According to PBEsol, GeMoV2 in No. 40 has a reflectance (589 nm) of 62.03 %, a n(589 nm) of 4.266, an extinction coefficient κ (λ = 589 nm) of 4.149, a n(193 nm) of 1.616 and an extinction coefficient κ (λ = 193 nm) of 2.479.
At the r2SCAN level, Fe5Mn2Ti in No. 139 (+1.5% biaxial strain in the (001) plane) (remark: doubtful) shows a net magnetic moment μ of 2.4 μB/atom.
At the PBEsol level, TaAg8 in I4/mmm (+0.8% biaxial strain in the (001) plane) shows a strain along the (001) plane normal of -1.364 %.
According to r2SCAN+rVV10, Co2Se in No. 63 has a calculated band gap of 0.0 eV.
At the LDA level, C16H11IO in P1 (at 2 GPa) shows a direction-averaged hole mass mh (harmonic mean) of 1.826 m₀.
At the r2SCAN+rVV10 level, ordered SbGaS1.5Te1.5 in No. 160 shows a formation energy from the elements of -0.3 eV per atom.
According to PET-MAD-S 1.6 (machine-learned potential), Ca2F7K3 in No. 139 has a bulk modulus of 47 GPa.
According to r2SCAN, B3Hf2Nb2 in No. 12 has a density of 9.280 g cm⁻³, a ⟨dNN⟩ of 2.282 Å, a cell parameter a of 10.91 Å, a unit-cell edge length b of 3.398 Å, a lattice parameter c of 5.669 Å and an angle between the a and c axes of the conventional cell of 101.8 degrees.
According to HISS, CH7P7O4 in No. 7 has an effective mass of electrons of 2.46 m₀.
At the r2SCAN-L level, C5GeSi4Sn2 in No. 25 (at 10 GPa) shows a density of electronic states g(E) within roughly 0.4 eV on either side of the Fermi level of 0.081 states/eV per atom.
According to PBE0, C8H6S2 in No. 14 has a calculated minimum direct energy gap of 4.186 eV.
According to r2SCAN, Al2CuPSe2 in No. 119 (remark: doubtful) has an effective mass of electrons of 0.51 m₀.